initially adsorbate-free Al(110) slab with Br added at an areal density of 6.7 nm⁻², recoil ejection of AlBr from the surface, outward-normal kick to the whole AlBr group incl. shared ligands, 7 Al-Al, 1 Al-Br and 1 Br-Al bonds to the surface, Al 2.24 Å below the highest atom, 0.90 nm² cell, 0 K, single trajectory at 3.651 eV recoil; r2SCAN molecular dynamics; displacement of the most displaced slab atom as the departing AlBr clears the surface: 0.61 Å